PBEsol run on wurtzite BP (space group P63mc), -3% biaxial strain in the (0001) plane, other dimensions held finished: energy relative to the unstrained cell = 33.12 meV/atom, mean in-plane stress, positive in tension = -16.24 GPa
rev-vdW-DF2 run on AlBN2 (space group Pc), +1.5% uniaxial deformation along [001], cell otherwise fixed finished: energy relative to the unstrained cell = 3.669 meV/atom, uniaxial stress, positive in tension = 8.644 GPa
BEEF-vdW run on HfO2 (space group Pca21), +1.2% shear strain between [100] and [010] finished: energy relative to the unstrained cell = 0.608 meV/atom, shear stress = 1.462 GPa
PET-OMat-S (machine-learned potential) run on hcp Ir, +2.4% isotropic strain within the (11-20) plane finished: energy relative to the unstrained cell = 29.71 meV/atom, mean in-plane stress, positive in tension = 13.33 GPa
r²SCAN run on kesterite Cu2ZnSnSe4 (space group I-4), +1% biaxial strain in the (001) plane finished: energy relative to the unstrained cell = 1.064 meV/atom, mean in-plane stress, positive in tension = 0.722 GPa
r²SCAN run on ZnNa2SiS2Se2 (space group Fmm2), +2.4% (010) biaxial strain, out-of-plane dimension fixed finished: energy relative to the unstrained cell = 8.572 meV/atom, mean in-plane stress, positive in tension = 2.226 GPa
PBEsol run on Au3Na2KP2 (space group R-3m), shear strain of +3% between the [1-100] and [0001] directions finished: energy relative to the unstrained cell = 1.058 meV/atom, shear stress = 0.499 GPa
SevenNet-0 (machine-learned potential) run on MoGeO2 (space group R-3m), -3% uniaxial deformation along [11-20], cell otherwise fixed finished: energy relative to the unstrained cell = 2.728 meV/atom, uniaxial stress, positive in tension = -2.392 GPa
r²SCAN run on Sn2Ge7Si3 (space group P3m1), +3% shear strain between [1-100] and [11-20] finished: energy relative to the unstrained cell = 3.137 meV/atom, shear stress = 1.456 GPa
r²SCAN+D3(BJ) run on BeS (space group P-3m1), -3% biaxial strain in the (0001) plane, other dimensions held finished: energy relative to the unstrained cell = 21.09 meV/atom, mean in-plane stress, positive in tension = -7.713 GPa
LDA run on ZrAg3NaSe4 (space group P-43m), -2% isotropic strain within the (111) plane finished: energy relative to the unstrained cell = 2.069 meV/atom, mean in-plane stress, positive in tension = -0.657 GPa
rev-vdW-DF2 run on Zn2CdSSe2 (space group Cm), under uniaxial strain of +1% in the [100] direction finished: energy relative to the unstrained cell = 1.202 meV/atom, uniaxial stress, positive in tension = 0.872 GPa